Compound	Symmetry	Method	Elastic shear modulus [GPa]	Modulus of elasticity in tension [GPa]	measured
eulytite (Bi4Si3O12)	-	r2SCAN+rVV10	58	137	-
Cs2TeS4	C2/m	r2SCAN+rVV10	11	27	-
2H-SiC	P63mc	r2SCAN+rVV10	201	467	SiC (6H, P63mc): Young's modulus = 470 GPa (single crystal, 298 K, indentation on basal plane; platelets with minor 4H, indentation elastic recovery); SiC (α, P63mc): shear modulus = 200 GPa
In2BiSe4I	Pnma	r2SCAN+rVV10	14	35	-